DFT results

PET-MAD-S 1.6 (machine-learned potential) predicts that Ti3Mo3IrAl [R3, no. 146] has an energy of formation of -0.42 eV/atom.
r2SCAN+D3(BJ) gives Pt5Se6Te4 [P3m1, no. 156] (at 1 GPa) a volume of 21.6 Å³/atom.
rVV10 predicts that WSn2S2Se4 [P3m1] has a bulk modulus of 38 GPa.
SevenNet-l3i5 (machine-learned potential) gives HfYB4 [Pmmm, no. 47] (remark: without LO-TO splitting) a top optical phonon of 822 cm-1.